First-principles data

| crystal | case | functional | remark | result |
|---|---|---|---|---|
| α-cristobalite SiO2(101) with 4.9 single silanols per nm² | reaction Zr-O-H* + Ti(OMe)4 → Zr-O-Ti(OMe)3* + MeOH (next cycle's ligand exchange; following O-H* + ZrCl4 → O-ZrCl3* + HCl and then O-ZrCl3* + H2O → O-ZrCl2(OH)* + HCl and then O-ZrCl2(OH)* + H2O → O-ZrCl(OH)2* + HCl and then O-ZrCl(OH)2* + H2O → O-Zr(OH)3* + HCl; the grafted Zr is bonded to one O and one OH of the surface), 1.63 nm² cell | RPBE//r2SCAN+rVV10 | not checked against measurements | E_ads before reaction (negative = bound) -0.45 eV; reaction energy from separated reactants to separated products -0.09 eV; reaction energy from separated reactants to separated products at the most favorable site found -0.15 eV; relative energy of the adsorbed product state before desorption (separated reactants = 0) -0.45 eV; energy required to desorb the gaseous product 0.36 eV |
| single hydrogen atom at an oxygen vacancy site in amorphous Ga-Sn-Zn oxide, cation ratio Ga:Sn:Zn = 1:2:4 | averaged over sites, EF = CBM, ½O2 and ½H2 references | HSE06 (relaxed in HSE06) | a learned potential made the glass; not checked against measurements | ΔEf (charge +1) 3.24 eV |